DFT results

| compound | symmetry | system | method | workfunction [eV] |
|---|---|---|---|---|
| LaPd2As2 | I4/mmm | (100) surface, 6.4 Å film | r2SCAN+SOC | 3.85 |
| Co1 Cu1 Ni1 (11-20) surface | P3m1, trigonal | 5.0 Å slab | GGA-PBE | 4.41 |
| Ir2B3 | C2/m | (100) surface, 10.5 Å film | r²SCAN | 5.38 |
| E-phase TiNiSi (001) surface | - | 10.5 Å slab | GGA-PBE | 3.90 |
| Mg3NiC4 | Immm | (010) surface, 6.5 Å film | r²SCAN | 4.02 |
| TaWS4 | - | sheet | LDA+SOC | 6.10 |
| P1 Te2 Ti1 Zr1 | C2/m, monoclinic | 2D sheet, 1-layer slab | PBE+D3(BJ) | 4.94 |
| Pb1 Sc2 Zn1 (110) surface | P4/mmm, tetragonal | 4.9 Å slab | LDA | 4.17 |